Simulation summary

Compound, Symmetry, Theory, Remark, Energy of mixing from Nb5Fe and Nb5Co in the P4/mmm structure [meV/atom]
Nb10FeCo, "I4/mmm, #139", WC, doubtful: it includes the strain energy of another functional's geometry, 6.914